Simulation summary

| formula | symmetry | system | lab value | method | remark | result |
|---|---|---|---|---|---|---|
| ordered Hf0.5Zr0.5O2 | P-4m2, no. 115 | +1.6% biaxial strain in (001), no Poisson relaxation | - | LDA | doubtful | direction-averaged hole mass mh (harmonic mean) 1.459 mₑ |
| ordered Ge0.4375Si0.5625 | Pm, no. 6 | - | - | PBEsol | - | direction-averaged hole mass mh (harmonic mean) 0.157 mₑ |
| Sr3SeTe2 | P-6m2 | on the lattice of Ca3SeTe2 | - | PBEsol | - | direction-averaged hole mass mh (harmonic mean) 0.464 mₑ |
| GeTe | - | sheet | - | PBE | - | direction-averaged hole mass mh (harmonic mean) 0.145 mₑ |
| MgZnSi2N4 | Pc | at 20 GPa | - | PBEsol | - | direction-averaged hole mass mh (harmonic mean) 1.095 mₑ |
| Ag2LiScF6 | Fm-3m | at 6 GPa | - | PBE | doubtful | direction-averaged hole mass mh (harmonic mean) 2.621 mₑ |
| In1 O3 Sc1 | R32, no. 155 | biaxially strained by +1% in the (0001) plane | - | optB86b-vdW | - | direction-averaged hole mass mh (harmonic mean) 1.496 mₑ |
| zinc-blende CdS | F-43m | +1.5% biaxial strain in the (110) plane | unstrained CdS (wurtzite, P63mc): hole mass 0.8 m_e | PBEsol | - | direction-averaged hole mass mh (harmonic mean) 0.266 mₑ; E_strained − E_unstrained 2.779 meV per atom; average in-plane stress (tensile positive) 1.366 GPa |
| Cu2InGaO4 | C2/m | +2% uniaxial strain along [001], other dimensions held | - | r2SCAN | doubtful | direction-averaged hole mass mh (harmonic mean) 2.666 mₑ |
| h-BN | P63/mmc, no. 194 | [11-20] axis strained by +1.6%, remaining dimensions unchanged | - | PBEsol | doubtful | direction-averaged hole mass mh (harmonic mean) 0.949 mₑ |
| ordered W0.25Mo0.75S2 | Imm2, no. 44 | biaxially strained by +0.8% in the (010) plane | - | vdW-DF-cx | - | direction-averaged hole mass mh (harmonic mean) 0.637 mₑ |
| Al1 Ga2 N4 Y1 | I-4, no. 82 | - | - | PBEsol | - | direction-averaged hole mass mh (harmonic mean) 1.734 mₑ |
| ZrSn3S8 | R-3m | - | - | PBE | - | direction-averaged hole mass mh (harmonic mean) 0.990 mₑ |
| SnBr4 | P21/c | - | - | LDA | doubtful | direction-averaged hole mass mh (harmonic mean) 2.173 mₑ |
| KMgLuN2 | P-4m2 | at 3 GPa | - | mBJ | - | direction-averaged hole mass mh (harmonic mean) 3.284 mₑ |
| Ag3 Na5 O4 | I4/mmm, no. 139 | - | - | optB88-vdW | doubtful | direction-averaged hole mass mh (harmonic mean) 2.017 mₑ |
| Cl6 Sn1 Tl2 | Fm-3m, no. 225 | - | - | WC | doubtful | direction-averaged hole mass mh (harmonic mean) 1.576 mₑ |
| Ge1 Mg2 N4 Sn1 | Pc, no. 7 | biaxially strained by +1% in the (001) plane | - | PBE+D3(BJ) | - | direction-averaged hole mass mh (harmonic mean) 0.560 mₑ; E_strained − E_unstrained 1.910 meV per atom; average in-plane stress (tensile positive) 2.458 GPa |
| Zr2GeSiO8 | C2/m | - | - | LAK | - | direction-averaged hole mass mh (harmonic mean) 1.827 mₑ |
| TiO2-II | Pbcn, no. 60 | uniaxial [001] strain of +1.6% | unstrained TiO2 (anatase, I41/amd): hole mass 0.8 m_e | LAK | - | direction-averaged hole mass mh (harmonic mean) 1.064 mₑ; E_strained − E_unstrained 2.017 meV per atom; σ (uniaxial, tension positive) 4.599 GPa |
| berlinite AlPO4 | P3221 | - | - | PBE | doubtful | direction-averaged hole mass mh (harmonic mean) 3.891 mₑ |
| Ca1 Nb2 O6 | R3, no. 146 | - | - | r2SCAN | doubtful | direction-averaged hole mass mh (harmonic mean) 3.639 mₑ |
| ordered Sc0.875In0.125N | P2/m, no. 10 | uniaxial [001] strain of -2.4% | - | PBE | doubtful: the gap is so narrow that the bands may be inverted | direction-averaged hole mass mh (harmonic mean) 0.413 mₑ |
| K1 Na1 Nb2 O6 | R3, no. 146 | - | - | SCAN | doubtful | direction-averaged hole mass mh (harmonic mean) 1.881 mₑ |